r2SCAN predicts that an As dangling bond (backed by one Al, one Ga and one In) with added NH2 near the interface of Al2O3 on As-terminated In0.5Ga0.5As(001) (0.8 Å into the In0.5Ga0.5As from interface 2, the lower As-terminated (001) face of In0.5Ga0.5As against Al2O3) (remark: one site in one model; shallow levels aren't counted; a lower structure may be missing; the passivant also bonds to other atoms) has a stable charge across the gap of In0.5Ga0.5As of 0.00 e.